Calculated properties

Sc<sub>2</sub>VN<sub>3</sub> in No. 12
functional: r²SCAN
theoretical VBM–CBM gap: 0.00 eV